{"formula": "KTP-type RbSnO(AsO4)", "xc": "r2SCAN", "first-neighbor distance r(As–O) [Å]": 1.68, "first-neighbor distance r(Sn–O) [Å]": 1.98, "first-neighbor distance r(Rb–O) [Å]": 2.83}
{"formula": "Ca3Mn4Si4", "sg": "I-43m", "xc": "r2SCAN", "first-neighbor distance r(Mn–Si) [Å]": 2.40, "first-neighbor distance r(Ca–Si) [Å]": 3.11}
{"formula": "K3Fe5F15", "sg": "Pbam", "xc": "r²SCAN+U", "first-neighbor distance r(Fe–F) [Å]": 1.92, "first-neighbor distance r(K–F) [Å]": 2.71}
{"formula": "Sc6Pt2In", "sg": "Immm", "xc": "r2SCAN", "first-neighbor distance r(Sc–Pt) [Å]": 2.61, "first-neighbor distance r(Sc–In) [Å]": 2.98}
{"formula": "Ba2CaPd9", "sg": "R-3m", "xc": "r2SCAN", "shortest Pd–Pd distance [Å]": 2.70, "first-neighbor distance r(Ca–Pd) [Å]": 3.15, "first-neighbor distance r(Ba–Pd) [Å]": 3.17}
{"formula": "TaMo3Fe8", "sg": "P3m1", "xc": "r2SCAN", "shortest Fe–Fe distance [Å]": 2.37, "first-neighbor distance r(Mo–Fe) [Å]": 2.76, "first-neighbor distance r(Ta–Fe) [Å]": 2.81}
{"formula": "Y2CoP", "sg": "P21/m", "xc": "r2SCAN", "first-neighbor distance r(Co–P) [Å]": 2.42, "first-neighbor distance r(Y–Co) [Å]": 2.84}
{"formula": "YSc2MgN", "sg": "P4/mmm", "xc": "r2SCAN", "first-neighbor distance r(Sc–N) [Å]": 2.27, "first-neighbor distance r(Y–N) [Å]": 2.43, "first-neighbor distance r(Y–Mg) [Å]": 3.20}
{"formula": "CsNa2SbBr6", "sg": "R3", "xc": "r²SCAN+rVV10", "first-neighbor distance r(Sb–Br) [Å]": 2.77, "first-neighbor distance r(Na–Br) [Å]": 2.87, "first-neighbor distance r(Cs–Br) [Å]": 3.48}
{"formula": "MgZrCoIr", "sg": "F-43m", "xc": "r2SCAN", "first-neighbor distance r(Mg–Co) [Å]": 2.74, "first-neighbor distance r(Mg–Ir) [Å]": 2.74, "first-neighbor distance r(Zr–Co) [Å]": 2.74}
{"formula": "Ca3Mg9Pd2", "sg": "Immm", "xc": "r2SCAN", "first-neighbor distance r(Mg–Pd) [Å]": 2.73, "shortest Mg–Mg distance [Å]": 2.88, "first-neighbor distance r(Ca–Pd) [Å]": 3.01, "first-neighbor distance r(Ca–Mg) [Å]": 3.33}
{"formula": "Fe3Au4", "sg": "I4/mmm", "xc": "r2SCAN", "shortest Fe–Fe distance [Å]": 2.47, "first-neighbor distance r(Fe–Au) [Å]": 2.70}
{"formula": "La2AlGe2", "sg": "C2/c", "xc": "r2SCAN", "first-neighbor distance r(Al–Ge) [Å]": 2.67, "first-neighbor distance r(La–Ge) [Å]": 3.20}
{"formula": "SrHAsO4", "sg": "P2/c", "xc": "r2SCAN", "first-neighbor distance r(H–O) [Å]": 1.20, "first-neighbor distance r(As–O) [Å]": 1.66, "first-neighbor distance r(Sr–O) [Å]": 2.54}
{"formula": "La8GeAs3Te4", "sg": "R-3m", "xc": "r²SCAN+rVV10", "first-neighbor distance r(La–Ge) [Å]": 3.05, "first-neighbor distance r(La–As) [Å]": 3.06, "first-neighbor distance r(La–Te) [Å]": 3.27}
{"formula": "Rb3LiZn2F9", "sg": "P-3m1", "xc": "r2SCAN", "first-neighbor distance r(Zn–F) [Å]": 1.95, "first-neighbor distance r(Li–F) [Å]": 2.12, "first-neighbor distance r(Rb–F) [Å]": 2.85}
{"formula": "Pr4MgCo", "sg": "F-43m", "xc": "r2SCAN", "first-neighbor distance r(Pr–Co) [Å]": 2.88, "shortest Mg–Mg distance [Å]": 3.11, "first-neighbor distance r(Pr–Mg) [Å]": 3.44}
{"formula": "potassium bismuth tungstate", "sg": "C2/c", "xc": "r2SCAN", "first-neighbor distance r(W–O) [Å]": 1.78, "first-neighbor distance r(Bi–O) [Å]": 2.32, "first-neighbor distance r(K–O) [Å]": 2.86}
{"formula": "PaIrAl5", "sg": "P4/mmm", "xc": "r2SCAN", "first-neighbor distance r(Ir–Al) [Å]": 2.54, "shortest Al–Al distance [Å]": 2.69, "first-neighbor distance r(Pa–Al) [Å]": 3.01}
{"formula": "Ba2CaCr2O6", "sg": "I4/mmm", "xc": "r²SCAN+U", "first-neighbor distance r(Cr–O) [Å]": 1.90, "first-neighbor distance r(Ca–O) [Å]": 2.49, "first-neighbor distance r(Ba–O) [Å]": 2.75}
{"formula": "Ca4RuSn", "sg": "C2/c", "xc": "r2SCAN", "shortest Ru–Ru distance [Å]": 2.84, "first-neighbor distance r(Ca–Ru) [Å]": 2.97, "first-neighbor distance r(Ca–Sn) [Å]": 3.31}
{"formula": "Hf3Co4Si4", "sg": "Immm", "xc": "r2SCAN", "first-neighbor distance r(Co–Si) [Å]": 2.31, "first-neighbor distance r(Hf–Si) [Å]": 2.71}
{"formula": "Ta3Cr8Ga", "sg": "P3m1", "xc": "r2SCAN", "shortest Cr–Cr distance [Å]": 2.36, "first-neighbor distance r(Ta–Cr) [Å]": 2.80, "first-neighbor distance r(Cr–Ga) [Å]": 2.82}
{"formula": "Sc6As2PTe3", "sg": "C2/m", "xc": "r2SCAN", "first-neighbor distance r(Sc–P) [Å]": 2.60, "first-neighbor distance r(Sc–As) [Å]": 2.70, "first-neighbor distance r(Sc–Te) [Å]": 2.96}
{"formula": "Li3Ni4O8", "sg": "C2/m", "xc": "r²SCAN+U", "first-neighbor distance r(Ni–O) [Å]": 1.86, "first-neighbor distance r(Li–O) [Å]": 2.07}
{"formula": "La2Pt9Ga", "sg": "Cmmm", "xc": "r2SCAN", "first-neighbor distance r(Pt–Ga) [Å]": 2.64, "shortest Pt–Pt distance [Å]": 2.67, "first-neighbor distance r(La–Pt) [Å]": 3.08}
{"formula": "TaMoC", "sg": "P3m1", "xc": "r2SCAN", "first-neighbor distance r(Mo–C) [Å]": 2.13, "first-neighbor distance r(Ta–C) [Å]": 2.17}
{"formula": "NdRu2B2", "sg": "Fddd", "xc": "r2SCAN", "first-neighbor distance r(Ru–B) [Å]": 2.08, "first-neighbor distance r(Nd–B) [Å]": 2.90}
{"formula": "C9H12N2O3S", "sg": "P-1", "xc": "r²SCAN+rVV10", "first-neighbor distance r(H–O) [Å]": 1.03, "first-neighbor distance r(H–N) [Å]": 1.04, "first-neighbor distance r(C–H) [Å]": 1.08, "first-neighbor distance r(C–N) [Å]": 1.16, "first-neighbor distance r(C–O) [Å]": 1.24, "shortest C–C distance [Å]": 1.39}
{"formula": "K2FeAlB2P4O16(OH)2", "sg": "P1", "xc": "r²SCAN+U", "first-neighbor distance r(H–O) [Å]": 0.96, "first-neighbor distance r(B–O) [Å]": 1.45, "first-neighbor distance r(P–O) [Å]": 1.51, "first-neighbor distance r(Al–O) [Å]": 1.87, "first-neighbor distance r(Fe–O) [Å]": 1.95, "first-neighbor distance r(K–O) [Å]": 2.74}
{"formula": "Er2Al", "sg": "Pnma", "xc": "r2SCAN", "first-neighbor distance r(Er–Al) [Å]": 3.02}
{"formula": "Nb3Mn2Ga3", "sg": "Immm", "xc": "r2SCAN", "first-neighbor distance r(Mn–Ga) [Å]": 2.70, "first-neighbor distance r(Nb–Ga) [Å]": 2.78, "first-neighbor distance r(Nb–Mn) [Å]": 2.78}